DFT results

scandium(III) selenide (space group Fddd, No. 70), Co dopant on a Sc site, Wyckoff site 16g, x = 0.12, y = 0.12, z = 0.04, growth conditions minimizing the defect's E_form / r2SCAN with HSE06 band edges / formation energy at the VBM for charge state 0: 1.01 eV / formation energy at the VBM for charge state -1: 1.62 eV / formation energy at the VBM for charge state -2: 2.78 eV
CaZnSn (space group P63/mmc), (10-10) surface, ending in Zn (out of ZnSn) over Sn (out of ZnSn) and 2 Ca / DFT (r2SCAN) / isotropic part of the surface stress tensor (positive for tension): 0.0 N/m
Sr₄Fe₃RuO₁₂ (space group P4/mmm, No. 123) / DFT (r2SCAN) / E_form: -2.25 eV/atom
Pt₀.₅₀₈Ir₀.₄₉₂ (space group Fm-3m, No. 225), chemically disordered alloy / DFT (r2SCAN) / mean nearest-neighbour Ir–Ir distance: 2.73 Å / average Ir–Pt bond length: 2.76 Å / mean nearest-neighbour Pt–Pt distance: 2.77 Å
diamond cubic silicon, defect pair of Pt at a substitutional site and Se at a substitutional site / hybrid DFT (HSE06) / (+2/+1) CTL above the VBM: 0.31 eV / (+2/+1) CTL below the CBM: 0.83 eV / (+1/0) CTL above the VBM: 0.70 eV / (+1/0) CTL below the CBM: 0.44 eV
BaZn₂Si₂O₇ (space group Cmcm, No. 63), Zn monovacancy / r2SCAN with HSE06 band edges (remark: further charges may be stable) / unpaired electron count at charge +2: 0.00 / unpaired electron count at charge -1: 1 / unpaired electron count at charge -2: 0.00
CdZn₄Se₅ (space group I-4m2, No. 119), Se interstitial / hybrid DFT (HSE06) / (+1/0) CTL above the VBM: 0.25 eV / (+1/0) CTL below the CBM: 1.86 eV
Sc₂FeRh₅B₂ (100) (space group P4/mbm, No. 127), a half-occupied layer of Sc termination above Rh and, on the other side, a half-occupied layer of Sc termination above B / DFT (r2SCAN) / surface energy averaged over both terminations: 2.46 J/m^2 / isotropic part of the mean tensile surface stress: 2.0 N/m
Ag₂SnTe₃ (110) (space group Cmc2₁, No. 36), AgSnTe₂ termination above Ag₂Te₂ / r2SCAN+rVV10 / γ_surf: 0.35 J/m^2
MgHgS2 (space group P3m1), Fe on Mg's site / r2SCAN with HSE06 band edges / (+1/0) CTL above the VBM: 0.97 eV / (+1/0) CTL below the CBM: 0.75 eV
La₂ScAlO₆ (space group P2₁/c, No. 14), Mg dopant on an Al site / r2SCAN with HSE06 band edges / (+1/0) CTL above the VBM: 0.41 eV / (+1/0) CTL below the CBM: 5.50 eV / (0/-1) CTL above the VBM: 0.49 eV / (0/-1) CTL below the CBM: 5.42 eV
ferroelectric lithium tantalate, P at an interstitial site / r2SCAN with HSE06 band edges / (+5/+3) CTL above the VBM: 2.73 eV / (+5/+3) CTL below the CBM: 2.65 eV
hexagonal barium vanadium sulfide (10-10), BaS termination above 2 S / DFT (r2SCAN) / γ_surf: 0.34 J/m^2
K₃CaHP₂O₈ (001) (space group C2/m, No. 12), a half-occupied layer of KH termination above O / DFT (r2SCAN) / displacement of surface potassium atoms away from the middle of the slab: -0.27 Å / displacement of surface hydrogen atoms away from the middle of the slab: 0.10 Å
stannite-type Cu₂CdGeTe₄, (Cd_Cu + Cu_Cd) defect complex, charge: 0 / r2SCAN+rVV10 / energy required to interchange two atoms on nearby lattice sites: 0.26 eV
Sc₄C₂As (100) (space group Cmcm, No. 63), Sc₄C₂As termination above Sc₄C₂As / DFT (r2SCAN) / γ_surf: 1.84 J/m^2
Ca₅SeS₄ (space group C2/m, No. 12), Li dopant on a Ca site, Wyckoff position 4i (0.4, 0, 0.6) / DD-RSH-CAM (remark: further charges may be stable) / (+1/0) CTL above the VBM: 0.51 eV / (+1/0) CTL below the CBM: 3.48 eV / (0/-1) CTL above the VBM: 0.61 eV / (0/-1) CTL below the CBM: 3.39 eV
barium ditelluride (space group I4/mcm, No. 140), Sb dopant on a Te site / hybrid DFT (HSE06) / (0/-1) CTL above the VBM: 0.24 eV / (0/-1) CTL below the CBM: 0.88 eV
wurtzite BP (space group P63mc) / DFT (r2SCAN) / calculated band-gap energy: 1.20 eV; vs measured: BP (phase not stated): band gap = 2.1 eV (approximate value)
AgPS3 (space group C2/m), neutral P vacancy, P-rich / DFT (r2SCAN) / formation enthalpy: 2.01 eV
AgAlGeO4 (space group I-4), (112) surface, ending in half a plane of O over AgAlGe, from the bulk band edges / DFT (r2SCAN) / electron affinity (EA): 4.25 eV
Cu₂ZnGeS₂.₅Se₁.₅ (space group I-42m, No. 121), chemically disordered alloy / DFT (r2SCAN) / atomic volume: 19.7 A^3/atom
Rb₂TbYO₄ (space group P-3m1, No. 164), Tb-on-Rb antisite defect, at the allowed chemical potentials that minimize its formation energy / r2SCAN with HSE06 band edges / formation energy at the VBM for charge state +2: -4.28 eV / formation energy at the VBM for charge state +1: 0.05 eV / formation energy at the VBM for charge state 0: 4.73 eV / formation energy at the VBM for charge state -1: 9.80 eV / formation energy at the VBM for charge state -2: 15.51 eV
lanthanum silver oxysulfide (001) (space group P4/nmm, No. 129), a half-occupied layer of Ag termination above S, from the bulk band edges / DFT (r2SCAN) / electron affinity (EA): 3.58 eV
KCuS (space group Pnma), Cl on S's site, in the growth that favours it most / r2SCAN+rVV10 with HSE06 band edges / formation energy at the VBM for charge state +1: 1.05 eV / formation energy at the VBM for charge state 0: 3.15 eV / formation energy at the VBM for charge state -1: 4.76 eV
Ba₂YGaTe₅ (010) (space group Cmc2₁, No. 36), a half-occupied layer of Te termination above Te / r2SCAN+rVV10 / ESS − EV (filled surface states): 0.59 eV / isotropic part of the surface stress tensor (positive for tension): 0.0 N/m
2H-CuAlO2 (space group P63/mmc), O vacancy / r2SCAN with HSE06 band edges (remark: further charges may be stable) / unpaired electron count at charge +2: 0.00 / unpaired electron count at charge +1: 1 / unpaired electron count at charge 0: 0.00
Ga₃Al₂P₃S₃ (010) (space group Pmm2, No. 25), GaP termination above GaP and GaP, from the bulk band edges / DFT (r2SCAN) / electron affinity (EA): 3.34 eV
VMo2Te6 (space group C2/m) / r2SCAN+rVV10 / layer exfoliation energy: 22.7 meV/Å^2 / energy cost per atom of exfoliating a layer: 87 meV/atom / exfoliation energy relative to a lower-energy bulk stacking: 23.3 meV/Å^2 / Fermi-level DOS of the isolated layer: 0.39 per eV per atom / work function W of the 2D sheet: 4.96 eV
MgMnSe2 (space group P-4m2), (001) surface, ending in half a plane of Mg over Se / r2SCAN+rVV10 / γ_surf: 0.88 J/m^2
Cd₀.₃₇₈Pb₀.₆₂₂S (space group Fm-3m, No. 225), chemically disordered alloy / r2SCAN+rVV10 / atomic volume: 23.9 A^3/atom
Mg₃Pd₄In (114) (space group I4/mmm, No. 139), Mg₃Pd₄In termination above Mg₃Pd₄In / DFT (r2SCAN) / work function φ: 4.25 eV